Calculated properties

[MS1] CaLaPt4 [F-43m], neutral Pt vacancy, 24-atom cell, from the pure elements (remark: doubtful: it includes the strain energy of another functional's geometry): formation energy = 2.78 eV
[BEEF-vdW] barium iridate [P63mc, #186]: density of states within about 0.4 eV of the Fermi level = 0.495 states/eV per atom
[vdW-DF2] NiAuAgIn2 [P3m1, #156]: density of states within about 0.4 eV of the Fermi level = 0.480 states/eV per atom
[r2SCAN meta-GGA] Ba2PtInO6 [Fm-3m, #225], B_i[0] center, 30-atom simulation cell: density of states within about 0.4 eV of the Fermi level = 0.039 states/eV per atom
[BLYP] Cd2SnO4 [C2/m], neutral Cd-on-Sn antisite, 28-atom cell, from the pure elements (remark: doubtful: it includes the strain energy of another functional's geometry): formation energy = 3.69 eV
[r2SCAN meta-GGA] Nb3Mo13 [Pm-3m, #221], V_Nb[0] center, 32-atom simulation cell: mean outward shift of the defect site's first shell of neighbours = -0.041 Å, largest shift of a host atom = 0.041 Å
[PET-OMat-S (machine-learned potential)] NbWAl6(010) slab [C2/m, #12], film thickness 9.7 Å: surface energy = 1.80 J/m2
[DFT-LDA] TaMoRhCo [Fmmm, #69] (remark: doubtful: it includes the strain energy of another functional's geometry): formation energy = -0.22 eV/atom